Calculated properties

wurtzite beryllium oxide (P6_3mc), Mo on the Be site
functional: DD-RSH-CAM
remark: a further charge may be stable
lowest stable charge: -4 e

pristine Co(0001), inhibitor layer of butanal (bound by butanal → C4H7O* + ½ H2), 1.47 nm² surface unit cell, packing density 0.7 molecules/nm²
functional: r2SCAN+rVV10
mean length of the C-Co bonds to the surface: 2.07 Å
mean length of the O-Co bonds to the surface: 2.07 Å
mean Bader charge of a molecule's largest adsorbed fragment: -0.57 e
change in the cell's dipole moment from the uninhibited surface (positive if its positive end points outward): 0.39 e Å

Sn at the (10-11)[1-210] symmetric tilt grain boundary in hcp Ru, 1.52 solute atoms per nm²
functional: DFT (PBEsol)
remark: the same calculation in r2SCAN missed its lab check
segregation energy from its most stable site in bulk Ru (negative if bound) (most stable site): -0.25 eV

Si(OEt)4 adsorbed on Si(100)-(2×1), with one Cl on each dimer atom, associative (non-dissociative) adsorption at 0.85 nm⁻²
functional: HSE06-D3//r2SCAN+rVV10
remark: not checked against measurements
adsorption energy (negative if bound): -0.61 eV

tetragonal (P42/nmc) ZrO2 with Gd on 6.25% of the cation sites and compensating vacancies on 1.56% of the O sites, clamped to the polar phase's (001) plane at -3% biaxial strain, in its own lowest orientation, one quasi-random Zr30Gd2O63 cell
functional: DFT (PBEsol)
remark: the same calculation in r2SCAN+rVV10 missed its lab check
energy relative to the polar Pca21 film: -36.3 meV per formula unit

gas-phase dissociative ionization e⁻ + Si(O)MeCl → SiMeCl⁺ + O + 2 e⁻
functional: ωB97M-V//ωB97X-D3(BJ)
remark: not checked against measurements
thermochemical threshold energy at 0 K: 14.62 eV

pristine W(110), tricarbonyl(cycloheptatriene)molybdenum adsorbed on a full inhibitor layer of aniline (bound by aniline → C6H6N* + ½ H2; 2.0 per nm²), less one molecule per cell,, 1.48 nm² periodic slab, gas held at 10 Pa
functional: transition-state theory on optB88-vdW//r2SCAN+rVV10
remark: not checked against measurements; the adsorbed molecule has taken so much charge that it has all but reacted; with estimated vibrations
log10 of the equilibrium fractional coverage by the intact molecule, ignoring reactions (250 °C): 0.0

amorphous InGaZnO4, Ga atom (bonded to 4 O; 3.72 Å from the defect) at an O vacancy (charge 0; the missing O was bonded to 1 Ga and 3 Zn; nearest metals Ga at 1.5 Å, Zn at 1.5 Å, Zn at 2.6 Å, Zn at 2.7 Å and Ga at 3.6 Å)
functional: LAK on r2SCAN geometries
remark: such values missed their lab check; a learned potential made the glass
quadrupole coupling C_Q of ⁷¹Ga: 8.7 MHz

decomposition SiI3CH3* → SiI2CH3* + I* over Si-terminated PtSi(011), indexed with b < a < c
functional: RPBE//rev-vdW-DF2
remark: not checked against measurements
reaction energy (each species adsorbed separately): -1.58 eV

A15 Mo3Ge (Pm-3n), r2SCAN structure
functional: LAK
mean Fermi velocity: 6.61 ×10⁵ m/s

polar orthorhombic ZrO2 (space group Pca2_1) with 6.25% of the cations replaced by Y and 6.25% by Ta, (001) film, -2% biaxial strain, Zr28Y2Ta2O64 SQS cell, single domain, axis 1 = long axis, axis 3 ∥ P (fluorite reference)
functional: r2SCAN+rVV10
remark: not checked against measurements
elastic constant C11: 439 GPa
elastic constant C22: 391 GPa
elastic constant C33: 398 GPa
elastic constant C23: 146 GPa
elastic constant C13: 138 GPa
elastic constant C12: 196 GPa

rutile MgF2 (P42/mnm), N on F's site
functional: DD-RSH-CAM
zero phonon line (electron capture at charge +1): 8.54 eV
relaxation energy (electron capture at charge +1): 7.16 eV
mean phonon energy (electron capture at charge +1): 81 meV
lower bound on the Huang Rhys factor (electron capture at charge +1): 88.0
classical barrier to nonradiative capture (electron capture at charge +1): 0.07 eV

gas-phase dissociative ionization e⁻ + ZnEt(vinyl) → ZnEt⁺ + C2H3 + 2 e⁻
functional: PBE0-D3(BJ)//ωB97X-D3(BJ)
remark: not checked against measurements
thermochemical threshold energy at 0 K: 10.25 eV

vacuum-separated ZrO2 (001) slab containing 6 cation layers and constructed from the monoclinic structure (space group P21/c), bare slab subjected to a biaxial strain of -3%
functional: r2SCAN+rVV10
remark: this method missed its lab check
change from the bulk in the spacing between cation layers 1 and 2 (counted from the surface, mean of both faces): 0.5 %
change from the bulk in the spacing between cation layers 2 and 3 (counted from the surface, mean of both faces): 0.2 %
change from the bulk in the spacing between cation layers 3 and 4 (counted from the surface, mean of both faces): 0.0 %

gas-phase reaction HN(CH3)2 + SiH(NH2)3 → H2 + Si(NH2)3(N(CH3)2), second reactant: a molecular model of a hydride on nitride; surface modeled: silicon nitride
functional: transition-state theory with Eckart tunneling on ωB97M-V//ωB97X-D3(BJ)
remark: not checked against measurements
log10 of the reaction probability per collision (100 °C, high-pressure limit): -20.9
log10 of the reaction probability per collision (200 °C, high-pressure limit): -18.0
log10 of the reaction probability per collision (300 °C, high-pressure limit): -16.0
log10 of the reaction probability per collision (400 °C, high-pressure limit): -14.5

near-interface O vacancy in Al2O3/Si(001), 0.2 Å into the amorphous Al2O3 from interface 1, the upper (001) face of Si against Al2O3, total charge +1, reaction: H in the O vacancy → the vacancy + H on a nearby anion
functional: r2SCAN + transition-state theory with a kT/h prefactor
remark: one path at one site in one model; more than one step, with one saddle converged; not checked against measurements
log10 of the zero-point-corrected forward rate per second (at 125 °C): -9.2
log10 of the zero-point-corrected forward rate per second (at 400 °C): 0.0
log10 of the zero-point-corrected reverse rate per second (at 125 °C): -5.9
log10 of the zero-point-corrected reverse rate per second (at 400 °C): 2.0

tetragonal LuRu2Si2 (I4/mmm), relaxed using the r2SCAN functional
functional: DFT (r2SCAN)
product ρλ of resistivity and mean free path (constant mean free path, along a): 15.5 ×10⁻¹⁶ Ω m²
product ρλ of resistivity and mean free path (constant mean free path, along c): 10.0 ×10⁻¹⁶ Ω m²
product ρλ of resistivity and mean free path (constant mean free path, from the conductivity's mean over directions): 13.1 ×10⁻¹⁶ Ω m²

O vacancy with 2 added F atoms near the amorphous Al2O3/amorphous InGaZnO4 interface, 0.2 Å from interface 1 on the amorphous InGaZnO4 side
functional: hybrid DFT (HSE06)
remark: one site in one model; a lower structure may be missing; not checked against measurements
passivation reaction energy (negative if exothermic) exchanging atoms with F2 molecules (Fermi level at mid-gap of amorphous InGaZnO4): -4.50 eV
passivation reaction energy (negative if exothermic) from 2 HF, releasing H2 (Fermi level at mid-gap of amorphous InGaZnO4): 1.31 eV

fluorosilicate glass (SiOF) with 7% F (modelled as Si36F8O68), one NO molecule, at one cell's bottleneck, in a ring of 7 Si and 7 O atoms, centred 2.09 Å from the nearest atom of the undisturbed glass, closest contact O to O 2.61 Å
functional: transition-state theory on r2SCAN+rVV10
remark: not checked against measurements; the glass is a bond-switching model; the search can miss sites where the gas takes an electron or reacts; uncertain by an order of magnitude or more; a real film may be far more permeable
log10 of the permeability in mol/(m s Pa) (that cell's, dilute gas, 25 °C): -22.9
log10 of the permeability in mol/(m s Pa) (that cell's, dilute gas, 200 °C): -20.2
log10 of the permeability in mol/(m s Pa) (that cell's, dilute gas, 400 °C): -18.8
log10 of the permeability in mol/(m s Pa) (that cell's, dilute gas, 900 °C): -17.2

the gas-phase dissociative electron attachment e⁻ + Ti(CF3)Cl3 → TiCl3 + CF3⁻
functional: r2SCAN-D4//ωB97X-D3(BJ)
remark: not checked against measurements
thermochemical threshold energy at 0 K: 0.61 eV

amorphous Si3N4 with surface densities of 4.3 NH2 and 4.3 NH per nm², reaction [C2H4S2]H* + HfCl4 → [C2H4S2]HfCl3* + HCl at a full inhibitor layer of 1,2-ethanedithiol (bound by ethanedithiol + NH2* → C2H5S2* + NH3; 3.4 per nm²), less one molecule per cell,, 1.16 nm² supercell
functional: r2SCAN+rVV10
remark: not checked against measurements; its edge-sharing tetrahedra may be unusually reactive; one patch of a glass that a learned potential made; the reference layer relaxed to a lower form; the slab has a lower form
reaction energy (from the separated reactants to the adsorbed products): -0.15 eV
reaction energy (from the separated reactants to the separated products): 0.44 eV

Cl⁻ + Zr(NH2)3⁺ ion-pair channel of gas-phase ZrCl(NH2)3 under electron impact
functional: PBE0-D3(BJ)//ωB97X-D3(BJ)
remark: not checked against measurements
thermochemical threshold energy at 0 K: 7.37 eV

Cu2O(100) surface bearing 5.6 bridging OH groups per nm², representing the native oxide of copper, reaction OH* + Hacac → acac* + H2O (Hacac = acetylacetone (enol)), 1.43 nm² periodic slab, gas held at 10 Pa
functional: transition-state theory on r2SCAN+rVV10
remark: this method missed its lab check on sticking probabilities
Arrhenius activation energy of the reaction from the adsorbed state (250 °C): 0.66 eV
log10 of the prefactor of the reaction from the adsorbed state in s⁻¹ (250 °C): 13.1
log10 of the rate constant of the reaction from the adsorbed state in s⁻¹ (250 °C): 6.7
log10 of the reverse rate constant in s⁻¹ (250 °C): 10.0
log10 of the reaction probability per collision (250 °C): -3.4

phosphorus substituted for silicon at the (131) twin boundary in C54-structured TiSi2, on the Si site 1.1 Å from the boundary plane, 1 solute atom per 0.73 nm², a < b < c setting
functional: DFT (r2SCAN)
remark: not checked against measurements
segregation energy from a substitutional site in bulk TiSi2 (negative if bound): -0.10 eV